Calculated properties

According to HSE06-D3(BJ)//r2SCAN+rVV10, the reaction N-H* + MoO2Cl2 → N-MoO2Cl* + HCl at a full inhibitor layer of aniline (bound by aniline + NH2* → C6H6N* + NH3; 3.8 per nm²), less one molecule per cell, on (001)-oriented monoclinic HfO2 with an aminated surface of 3.8 NH2 bridges and 3.8 OH bridges per nm² (1.06 nm² surface unit cell) (remark: not checked against measurements; the slab has a lower form) has a final-state energy with products adsorbed, relative to reactants at infinite separation of -1.18 eV and an E(separated products) − E(separated reactants) of -0.55 eV.